When ordered TiSi<sub>0.75</sub>Ge<sub>0.25</sub> (space group P2/m) is calculated with DFT (LDA), the density of electronic states g(E) within roughly 0.4 eV on either side of the Fermi level is 0.577 states/eV per atom.
When the neutral platinum vacancy (V<sub>Pt</sub>) in thorium platinum silicide (ThPt<sub>2</sub>Si<sub>2</sub>) (space group Immm) (biaxially strained by -1.2% in the (100) plane, cell of 25 atoms) is calculated with DFT-r2SCAN, the density of electronic states g(E) within roughly 0.4 eV on either side of the Fermi level is 0.432 states/eV per atom.
When lanthanum copper platinum oxide (La<sub>4</sub>CuPtO<sub>8</sub>) (space group Cmmm) is calculated with DFT-PBEsol (remark: doubtful), the density of electronic states g(E) within roughly 0.4 eV on either side of the Fermi level is 0.322 states/eV per atom, the spin polarisation near the Fermi level is -10.75 % and the largest single-site spin moment (m<sub>max</sub>) is 0.150 Bohr magnetons.
We ran WC on YAuPb intermetallic (space group F-43m) and found that its density of electronic states g(E) within roughly 0.4 eV on either side of the Fermi level is 0.127 states/eV per atom.
We ran DFT-r2SCAN on rock-salt HfN (space group Fm-3m) and found that its density of electronic states g(E) within roughly 0.4 eV on either side of the Fermi level is 0.277 states/eV per atom.
When niobium vanadium carbide (Nb<sub>2</sub>VC<sub>3</sub>) (space group Immm) is calculated with DFT-r2SCAN, the density of electronic states g(E) within roughly 0.4 eV on either side of the Fermi level is 0.446 states/eV per atom.
We ran DFT (LDA) on the neutral tungsten vacancy (V<sub>W</sub>) in WNbS<sub>3</sub>Te (space group P3m1) (24-atom simulation cell) and found that its density of electronic states g(E) within roughly 0.4 eV on either side of the Fermi level is 0.823 states/eV per atom.
We ran optB88-vdW on Sb substituting for P in Ir2P (space group Fm-3m) (1 in 8) and found that its density of electronic states g(E) within roughly 0.4 eV on either side of the Fermi level is 0.350 states/eV per atom.
We ran PBE+D3(BJ) on the neutral niobium vacancy (V<sub>Nb</sub>) in WNbS<sub>2</sub>Se<sub>2</sub> (space group P-6m2) (24-atom simulation cell) (remark: doubtful) and found that its density of electronic states g(E) within roughly 0.4 eV on either side of the Fermi level is 0.233 states/eV per atom.
We ran DFT-PBE on N substituting for C in Ge7C (space group P-43m) (1 in 4) and found that its density of electronic states g(E) within roughly 0.4 eV on either side of the Fermi level is 0.134 states/eV per atom.
When HfZr2TiSi4 (space group Pm) is calculated with r2SCAN+SOC, the density of electronic states g(E) within roughly 0.4 eV on either side of the Fermi level is 0.308 states/eV per atom.
When a 2D form of SnGeBi<sub>2</sub>Sb<sub>2</sub>Se<sub>8</sub> is calculated with PBE+D3(BJ), the density of electronic states g(E) within roughly 0.4 eV on either side of the Fermi level is 0.143 states/eV per atom.
When the neutral carbon vacancy (V<sub>C</sub>) (site 2 of 2) in Ti<sub>4</sub>C<sub>3</sub>N (space group R-3m) (32-atom simulation cell) is calculated with DFT-r2SCAN, the density of electronic states g(E) within roughly 0.4 eV on either side of the Fermi level is 0.260 states/eV per atom.
We ran DFT (LDA) on WSiC2 (space group P3m1) and found that its density of electronic states g(E) within roughly 0.4 eV on either side of the Fermi level is 0.354 states/eV per atom.
When an antimony-for-tungsten substitution (Sb<sub>W</sub>) in tantalum tungsten sulfide (TaWS<sub>4</sub>) (space group P-6m2) (1 out of 4) is calculated with SCAN (remark: doubtful), the density of electronic states g(E) within roughly 0.4 eV on either side of the Fermi level is 0.428 states/eV per atom.
When Cu<sub>5</sub>Au<sub>4</sub>Zn<sub>3</sub> intermetallic (space group P321) is calculated with TPSS, the density of electronic states g(E) within roughly 0.4 eV on either side of the Fermi level is 0.296 states/eV per atom.